Compound & Case & Functional & Remark & Result \\
\hline
ZnO & point defect N$_\text{i}$, charge +2, spin 1/2, about Cs symmetry, nucleus: N with 2 O at 1.33 to 1.36 Å and 1 Zn at 1.97 Å, part of the defect and with the most spin & r²SCAN on HSE06 geometries & this charge is never the stable one; in a test radical the isotropic part was over 25% off the all-electron value & isotropic part of the nitrogen-14 hyperfine tensor 62.2 MHz; ¹⁴N anisotropic hyperfine constant b (A∥ = a + 2b) 41.1 MHz \\
bare Al(111) surface & Cl atom (bonded to Hf; one of 2 alike) of intact adsorbed HfCl4, adsorbate coverage of 0.91 per nm² & PBEsol ΔSCF on r²SCAN+rVV10 geometries & not checked against measurements & Cl 2p3/2 core-level shift (CLS) from Cl bound to Hf in gas-phase HfCl$_{4}$ after conversion to the vacuum scale by adding the adsorbate-free surface's work function -3.41 eV \\
Si(100)-(2×1), with one OH and one H on each dimer, and every OH on the same side of the row & Hf atom (bonded to 4 O, and to O of the surface) of intact adsorbed Hf(OMe)4, coverage 0.85 per nm² & PBEsol ΔSCF on r²SCAN+rVV10 geometries & its lab check passed, but had no case like this; its calibration, in a metal, may not carry over; less sure for a transition metal in a compound & Hf 4f7/2 BE (vs. E$_{vac}$ of the adsorbate-free surface, one-point calibration to experiment) 20.63 eV \\
the gas-phase reaction Rh(C5Me5)(cod) + NH3 → Rh(NH2)(cod) + C5Me5H & cod: 1,5-cyclooctadiene & PBE0-D3(BJ) & - & imaginary frequency of the transition state (absolute value) 416 cm-1; d$_{TS}$(N-H), breaking bond 1.520 Å; d$_{TS}$(Rh-C), breaking bond 3.330 Å; C···H separation in the TS structure for the nascent bond 1.217 Å; Rh···N separation in the TS structure for the nascent bond 2.034 Å \\